amorphous Ge24As14Se62
functional: r²SCAN with HSE06's shift
remark: a learned potential made the glass
index of refraction (n) for 1550 nm light: 2.635

As–Te–Se glass (12 at.% As, 50 at.% Te and 38 at.% Se)
functional: r²SCAN with HSE06's shift
remark: a learned potential made the glass
index of refraction (n) for 1550 nm light: 4.142

Ge–As–Se glass (7 at.% Ge, 16 at.% As and 77 at.% Se)
functional: r²SCAN with HSE06's shift
remark: a learned potential made the glass
index of refraction (n) for 1550 nm light: 2.692

amorphous Ga24Sb18Se58
functional: r²SCAN with HSE06's shift
remark: a learned potential made the glass
index of refraction (n) for 1550 nm light: 2.895

amorphous Ge46As19Se35
functional: r²SCAN with HSE06's shift
remark: a learned potential made the glass
index of refraction (n) for 1550 nm light: 3.880

amorphous As41S37Se22
functional: r²SCAN with HSE06's shift
remark: a learned potential made the glass
index of refraction (n) for 1550 nm light: 2.635

Si–Te glass (26 at.% Si and 74 at.% Te)
functional: r²SCAN with HSE06's shift
remark: a learned potential made the glass
index of refraction (n) for 1550 nm light: 3.338

amorphous Sb28Ga13Se59
functional: r²SCAN with HSE06's shift
remark: a learned potential made the glass
index of refraction (n) for 1550 nm light: 3.069

Sn–Si–Te glass (11 at.% Sn, 15 at.% Si and 74 at.% Te)
functional: r²SCAN with HSE06's shift
remark: a learned potential made the glass
index of refraction (n) for 1550 nm light: 4.117

amorphous In12Te71S11Se6
functional: r²SCAN with HSE06's shift
remark: a learned potential made the glass
index of refraction (n) for 1550 nm light: 4.430

In–Ge–Te glass (13 at.% In, 7 at.% Ge and 80 at.% Te)
functional: r²SCAN with HSE06's shift
remark: a learned potential made the glass
index of refraction (n) for 1550 nm light: 4.612

germanium-sulfur glass (40 at.% Ge and 60 at.% S)
functional: r²SCAN with HSE06's shift
remark: a learned potential made the glass
index of refraction (n) for 1550 nm light: 2.443

Sb–Te–S glass (13 at.% Sb, 60 at.% Te and 27 at.% S)
functional: r²SCAN with HSE06's shift
remark: a learned potential made the glass
index of refraction (n) for 1550 nm light: 4.271

Sb–Se glass (39 at.% Sb and 61 at.% Se)
functional: r²SCAN with HSE06's shift
remark: a learned potential made the glass
index of refraction (n) for 1550 nm light: 3.346

Ge–Si–Te glass (5 at.% Ge, 18 at.% Si and 77 at.% Te)
functional: r²SCAN with HSE06's shift
remark: a learned potential made the glass
index of refraction (n) for 1550 nm light: 3.503

Ga–Ge–Te glass (30 at.% Ga, 14 at.% Ge and 56 at.% Te)
functional: r²SCAN with HSE06's shift
remark: a learned potential made the glass
index of refraction (n) for 1550 nm light: 3.754